Simulation summary

[r²SCAN with HSE06 band edges] Ag1 La2 O1 P2 [C2/m, no. 12], C on the O site (C_O) (remark: further charges may be stable): number of unpaired electrons per defect of charge -1 = 1, number of unpaired electrons per defect of charge -2 = 0.00
[r²SCAN with HSE06 band edges] Bi1 O3 Y3 [C2/m, no. 12], Y self-interstitial (Y_i): number of unpaired electrons per defect of charge 0 = 1, number of unpaired electrons per defect of charge -1 = 2, number of unpaired electrons per defect of charge -2 = 1
[r²SCAN with HSE06 band edges] BaMg(CO3)2 (barium magnesium carbonate) [R-3, no. 148], Ni on the Mg site (Ni_Mg): number of unpaired electrons per defect of charge +2 = 0.00, number of unpaired electrons per defect of charge +1 = 1, number of unpaired electrons per defect of charge 0 = 2, number of unpaired electrons per defect of charge -1 = 1, number of unpaired electrons per defect of charge -2 = 0.00, number of unpaired electrons per defect of charge -4 = 0.00
[r²SCAN with HSE06 band edges] Ba2CaPd3O6 [Fmmm], Pd vacancy, site 16n at 0.16 0 0.15 (remark: further charges may be stable): number of unpaired electrons per defect of charge -1 = 1, number of unpaired electrons per defect of charge -2 = 0.00
[r²SCAN with HSE06 band edges] BaMo3O10 [P21/c], Y on Ba's site (remark: further charges may be stable): number of unpaired electrons per defect of charge +1 = 0.00, number of unpaired electrons per defect of charge 0 = 1
[r²SCAN with HSE06 band edges] pyrite-type MgSe2 [Pa-3], F on Se's site (remark: further charges may be stable): number of unpaired electrons per defect of charge 0 = 1, number of unpaired electrons per defect of charge -1 = 0.00
[r²SCAN with HSE06 band edges] beta-magnesium molybdate [C2/m, no. 12], Fe on the Mg site (Fe_Mg), Wyckoff 4i, at 0.2 0 0.36 in direct coordinates: number of unpaired electrons per defect of charge +2 = 4, number of unpaired electrons per defect of charge +1 = 5, number of unpaired electrons per defect of charge 0 = 4, number of unpaired electrons per defect of charge -1 = 3
[r²SCAN with HSE06 band edges] Mo1 O12 Se3 Y2 [P-1, no. 2], O self-interstitial (O_i) (remark: further charges may be stable): number of unpaired electrons per defect of charge +1 = 1, number of unpaired electrons per defect of charge -2 = 0.00
[r²SCAN+rVV10 with HSE06 band edges] Cd5 S4 Se1 [R3m, no. 160], vacancy on the Cd sublattice (V_Cd), at (0, 0, 0), Wyckoff 3a (remark: further charges may be stable): number of unpaired electrons per defect of charge +2 = 0.00, number of unpaired electrons per defect of charge -1 = 1, number of unpaired electrons per defect of charge -2 = 0.00
[r²SCAN+rVV10 with HSE06 band edges] MgZnSe2 [Pmn21], N on Se's site, site 2a at 0 0.87 0.24 (remark: further charges may be stable): number of unpaired electrons per defect of charge 0 = 1, number of unpaired electrons per defect of charge -1 = 0.00
[r²SCAN with HSE06 band edges] PdSO4 (palladous sulfate) [C2/c, no. 15], interstitial H (H_i): number of unpaired electrons per defect of charge +1 = 0.00, number of unpaired electrons per defect of charge 0 = 1, number of unpaired electrons per defect of charge -1 = 0.00
[r²SCAN with HSE06 band edges] wurtzite zinc monosulfide [P6_3mc, no. 186], vacancy on the Zn sublattice (V_Zn) (remark: further charges may be stable): number of unpaired electrons per defect of charge +2 = 0.00, number of unpaired electrons per defect of charge -1 = 1, number of unpaired electrons per defect of charge -2 = 0.00